Computed values

We ran r2SCAN with spin–orbit coupling on p-type transport in CuNdO8W2 (space group P-1) (remark: The undoped crystal's own electrons and holes change the coefficient by 10 μV/K or more up to 10¹⁸ per cm³ at 900 K, and the second set's often at heavier doping and lower temperature too. Those values hang on the gap, and on giving electrons and holes the same relaxation time. r2SCAN usually makes a gap too narrow. In the DFT code and without spin-orbit coupling, HSE06 gives these bands a gap of 2.52 eV) and found that its S (300 K, doping 1e+18 cm⁻³) is 674 μV/K, its S (300 K, doping 1e+19 cm⁻³) is 476 μV/K, its S (300 K, doping 1e+20 cm⁻³) is 282 μV/K and its S (300 K, doping 1e+21 cm⁻³) is 113 μV/K.
When O5PSrV (space group C2/c) is calculated with r2SCAN+U and HSE06, the ion-clamped dielectric constant is 3.73, the ionic dielectric constant is 10.3, the refractive index n is 1.93, the double refraction is 0.487, the below-bandgap Fresnel reflectance is 0.101 and the electronic polarisability is 11.1 Å³ per formula unit.